Computed values

Calculations on V_O with added N near the a-HfO2/a-InGaZn4O7 interface (0.9 Å into the a-InGaZn4O7 from interface 2) with HSE06 hybrid DFT (remark: one site in one model) yield a net spin moment (charge state +4) of 1 μB, a length of the N atom's shortest bond, to O (charge state +4) of 1.32 Å, an intrinsic atomic orbital (IAO) charge of the N atom (charge state +4) of 0.08 e and a largest Hirshfeld spin of one atom, on N (charge state +4) of 0.52 μB. Calculations on an In atom (bonded to 5 O; 2.61 Å from the defect) at interstitial H (charge -1; as H on metal; nearest metals In at 1.9 Å, Ga at 2.4 Å, In at 2.6 Å, Ga at 2.9 Å and In at 3.0 Å) in amorphous In-Ga oxide (In:Ga = 2:1) with LAK on r2SCAN geometries (remark: such values missed their lab check, which had only other elements; a learned potential made the glass; usually not the lowest form at this charge) yield a quadrupole coupling C_Q of ¹¹⁵In of 177 MHz. With DFT (PBEsol), we obtain for the band of the in-plane vibration of H bonded to three Ru (the higher in wavenumber of 2 such; one mode per cell) at the reacting site after the step EtSH → SEt* + H* (EtSH dissociates at a bond to H) on clean Ru(0001) surface (1.0 nm² per periodic cell) (remark: not checked against measurements; the product may have lower forms) an infrared intensity (per cell, field normal to the surface) of 0.4 km/mol. With transition-state theory on HSE06-D3(BJ)//r2SCAN+rVV10, we obtain for the reaction N-H* + HfCpCl3 → N-Hf(C5H5)Cl2* + HCl (HfCpCl3 = trichloro(cyclopentadienyl)hafnium) on amorphous Si3N4 with surface densities of 4.3 NH2 and 4.3 NH per nm² (10 Pa gas pressure, 1.16 nm² cell) (remark: r2SCAN+rVV10 missed its lab check on sticking probabilities; its edge-sharing tetrahedra may be unusually reactive; one patch of a glass that a learned potential made; the slab has a lower form) a Arrhenius activation energy of the reaction from the adsorbed state (250 °C) of 0.72 eV, a log10 of the rate constant of the reaction from the adsorbed state in s⁻¹ (250 °C) of 5.2 and a log10 of the reaction probability per collision (250 °C) of -0.1. With r2SCAN meta-GGA, we obtain for copper diffusion via vacancies in cubic W [Pm-3n] (W-site substitutional–vacancy pair, vacancy also on the W site) a Bader charge of Cu (at the transition state) of -0.31 e, a magnetic moment of Cu (at the transition state) of 0.0 μB, a relaxation volume (at the transition state) of -9.7 Å³ and a shortest Cu-W distance (at the transition state) of 2.52 Å. Calculations on an O atom (neighbours Ga at 1.84 Å (which has 4 O), Ga at 1.90 Å (5 O), In at 2.34 Å (6 O)) in amorphous In-Ga-Zn oxide (In:Ga:Zn = 2:2:1) (defect-free, quenched sample 1) with r2SCAN ΔSCF (remark: not checked against measurements; a learned potential made the glass) yield a core-level O 1s binding-energy shift (relative to its element's mean in the defect-free film) of 0.44 eV. Calculations on the breaking of the Ge–F bond in Ge(OH)3-F by aqueous OH⁻ (plus 3 explicit H2O, etchant conc. 1 M, proceeding associatively) with r2SCAN-D4/SMD//B3LYP-D4 (remark: this method missed its lab check) yield a Gibbs energy of the reactant complex relative to the separated reactants (25 °C) of -25.5 kJ/mol, a Gibbs energy of the first transition state relative to the separated reactants (Ge-O forms and 2 H transfers, 25 °C) of -3.7 kJ/mol, a Gibbs energy of the intermediate relative to the separated reactants (adduct, 25 °C) of -54.8 kJ/mol, a Gibbs energy of the second transition state relative to the separated reactants (Ge-F breaks, 25 °C) of -36.8 kJ/mol and a Gibbs energy of the product complex relative to the separated reactants (25 °C) of -52.7 kJ/mol. Calculations on the gas-phase reaction e + NbCl → Cl⁺ + Nb + 2e with ωB97M-V//ωB97X-D3(BJ) (remark: not checked against measurements) yield a thermochemical threshold energy at 0 K of 17.52 eV. Calculations on titanium at an interstitial site (Ti_{i}) in 4H-CSi (4H polytype, charge 0, spin 1, about Cs symmetry, nucleus: Ti with 6 C at 2.13 to 2.36 Å and 6 Si at 2.20 to 2.46 Å, part of the defect and with the most spin) with DD-PBE0 on HSE06 geometries (remark: the ground state is unsure) yield a net spin on the atom (in its Voronoi cell) of 0.966 electrons. Calculations on a free-standing (101) film of 8 cation layers cut from polar orthorhombic (Pca21) ZrO2 (polar axis c, with 2 H2O taken up on each face per 37 Å² cell) with r2SCAN+rVV10 (remark: the same calculation in HSE06 missed its lab check; it may have no barrier to the lower form; sensitive to the arrangement of H; only metastable; the k-mesh can miss a band edge) yield an ionisation energy (from the bulk band edge, polarization's positive face) of 4.98 eV and an ionisation energy (from the bulk band edge, polarization's negative face) of 6.92 eV. Calculations on bare MgO(100) with r2SCAN+rVV10 (remark: a thin slab's edges, which may be those of its other face) yield a valence band maximum relative to the vacuum level of -5.46 eV and a conduction band minimum relative to the vacuum level of -1.36 eV. With r2SCAN + transition-state theory, we obtain for missing oxygen atom in the amorphous InGaZnO4 network (S1 (168-atom structural model)) (remark: a learned potential made the glass; not checked against measurements) an activation energy of the defect's diffusivity (charge +2, 100 to 400 °C) of 1.57 eV and a log10 of the diffusivity's Arrhenius prefactor in cm²/s (charge +2, 100 to 400 °C) of -1.5. With RPBE on r2SCAN geometries, we obtain for a neutral C vacancy in ZrC [Fm-3m] (remark: not checked against measurements) a formation energy (against diamond) of 0.88 eV. Calculations on one N2 molecule in amorphous hydrogenated silicon carbonitride (a-SiCN:H) containing 39 at.% hydrogen (Si36N22C28H54 model) (in the limiting constriction of one cell, whose centre lies 1.78 Å from the nearest atom of the undistorted network, shortest contact 2.41 Å for N···H) with r2SCAN+rVV10 (remark: the glass is a bond-switching model; the top is approximate, as no saddle converged) yield a length of the hop over the barrier of 7.7 Å, a largest net move of an atom of the glass in the hop over the barrier of 0.1 Å, a barrier of that single hop from its shallower side (at coarser settings) of 0.36 eV and a barrier of that single hop from its deeper side (at coarser settings) of 0.38 eV. With r2SCAN+rVV10, we obtain for the band of the antisymmetric C-H stretch of CH2 bonded to C and N (the lower in wavenumber of 2 such; one mode per cell) at the reacting site after the step O-H* + Hf(NEtMe)4 → O-Hf(NEtMe)3* + HNEtMe on Si(100)-(2×1), with one OH and one H on each dimer, and every OH on the same side of the row (1.2 nm² cell) (remark: the product may have lower forms) a mean length of the stretching bonds of 1.104 Å and a Cartesian force constant between the bond's two atoms (along the bond) of 26.6 eV/Å². With harmonic transition-state theory on r2SCAN+rVV10//rev-vdW-DF2, we obtain for the reaction C2* → 2 C* on N-terminated ε-TaN(10-11) (remark: the same calculation in rev-vdW-DF2 missed its lab check on barriers; a much lower path may exist) a log10 of the forward rate constant in s⁻¹ (200 °C) of -25.3, a log10 of the forward rate constant in s⁻¹ (300 °C) of -18.6, a log10 of the forward rate constant in s⁻¹ (400 °C) of -13.9 and a log10 of the backward rate constant in s⁻¹ (300 °C, per site at unit coverages) of -8.7.